With r²SCAN, we obtain for a defect pair of titanium replacing hafnium and interstitial hydrogen (Ti_Hf–H_i) in HfO2 in Pca21 (charge +1, C1 symmetry) a hydrogen–oxygen bond distance in the defect center of 0.977 angstrom, a d(H···O) from the defect H to the closest acceptor it faces of 1.81 angstrom and a total spin magnetic moment of 0 μB.